Simulation summary

Compound & System & Theory & Remark & Isotropic hyperfine parameter a(⁶⁹Ga) [MHz] & Dipolar hyperfine coupling T(⁶⁹Ga) (A∥ = A$_{iso}$ + 2T) [MHz] \\
\hline
wurtzite GaN & defect pair of an interstitial hydrogen atom and a substitutional tin impurity at the gallium site, charge +1, spin 1/2, about Cs symmetry, nucleus: Ga with 4 N at 1.93 to 1.95 Å, 3.27 Å from the atom with the most spin, mean of 2 alike & PBEsol on HSE06 geometries & this charge is never the stable one; the isotropic part lacks core polarization & 40.3 & 3.20 \\